According to DFT-r2SCAN, yttrium copper germanide (Y₂CuGe₃) in Pmm2 has an intraband plasma frequency of 3.96 eV, a square root of the mean-square Fermi velocity of 5.65 ×10⁵ m/s, an interconnect figure of merit ρλ of 18.9 ×10⁻¹⁶ Ω m², a smallest intraband plasma frequency of 3.42 eV, a ħω_p (max) of 4.65 eV and a figure of merit ρλ along the optimal transport axis of 14.6 ×10⁻¹⁶ Ω m².
At the DFT-r2SCAN level, the Ni-Al compound Ni₂Al in C2/m shows a reflectivity for light of wavelength 450 nm of 51 %, a reflectivity for light of wavelength 550 nm of 59 %, a reflectivity for light of wavelength 633 nm of 62 % and a reflectivity for light of wavelength 650 nm of 63 %.
At the DFT-r2SCAN level, cesium gallium hydride (CsGaH₂) in Pnma shows a dE_g/dP of -3.7 meV/GPa, a computed volume deformation potential of the band gap aV of 0.05 eV, a computed slope of the minimum direct gap vs. ln(V/V0) of -0.54 eV and a bulk modulus of 14.9 GPa.
According to r2SCAN+rVV10, RbGeH in P2₁/m has a computed Eg of 0.78 eV.
At the DFT-r2SCAN level, the Mg-Rh-Pt compound Mg₄RhPt₃ in P4/mmm shows an average Mg Bader charge of 1.62 e, an average Rh Bader charge of -1.57 e and an average Pt Bader charge of -1.63 e.
According to r2SCAN+rVV10 shifted to the HSE06 gap, meyerhofferite (CaB₃O₃(OH)₅·H₂O) has a principal index of refraction at λ = 589 nm with vibration direction 41° from c of 1.53, a principal index of refraction at λ = 589 nm with vibration direction 49° from c of 1.55 and an index of refraction at 21° to the b-axis for a wavelength of 589 nm of 1.58.
According to DFT-r2SCAN, Gd₃IO₈ in Cmcm has an absolute local spin moment on Gd including SOC of 6.83 μ_B.
According to r2SCAN+U, copper zinc fluoride (Cu₃ZnF₇) in R3m has a mean Bader atomic volume of copper of 11.5 Å3, a mean Bader atomic volume of zinc of 11.6 Å3 and a mean Bader atomic volume of fluorine of 15.2 Å3.
According to DFT-r2SCAN, cesium potassium tin oxide (CsKSnO₃) in C2/c has an atomic volume of 19.6 A^3/atom.
At the DFT-r2SCAN level, VMnAlC in P-3m1 shows a ⟨ε2^inter⟩ (800–2500 nm) of 26.
According to DFT-r2SCAN, niobium silicide (Nb₆Si₅) in Ibam has an incompressibility of 197 GPa.
According to DFT-r2SCAN, LaPd6Si6 in Ibam has a minimum palladium–silicon bond distance d_min of 2.40 Å and a minimum lanthanum–palladium bond distance d_min of 3.29 Å.